When ThZnAsN (P4/nmm) is calculated with HSE06+D3, the magnetization M is 0.00 μB/atom.

When ditellurium iodide (P4/nmm) is calculated with r²SCAN+rVV10, the E_exf is 17.0 meV/Å^2.

We ran DFT (r2SCAN) on Ca2PtGe (Amm2) and found that its magnetization M is 0.00 μB/atom.

We ran hybrid DFT (HSE06) on gallium(III) arsenate (P-421m) and found that its calculated min. direct gap is 2.81 eV.

When the (111) surface of CaPdH (P4/mmm) is calculated with DFT (r2SCAN), the work function Φ is 3.00 eV.

We ran DFT (r2SCAN) on Gd3Ni (Cmcm) and found that its maximum local magnetic moment is 7.29 Bohr magnetons, its saturation magnetization is 2.55 T, its abs((N_↑ − N_↓)/(N_↑ + N_↓)) at EF is 36 % and its magnetic energy difference ΔE = E_other − EFM (lowest-energy other order) is 22 meV per magnetic atom.

When ZrNH (F-43m) (spin polarization neglected) is calculated with r²SCAN+rVV10, the mass density is 5.65 g/cc and the cohesive energy Ec is 5.71 eV atom⁻¹.

When Cs2PtH4 (P42/mnm) is calculated with r²SCAN+rVV10, the mass density is 4.77 g/cc, the energy above the convex hull of competing phases is -36 meV/atom and the cohesive energy Ec is 2.91 eV atom⁻¹.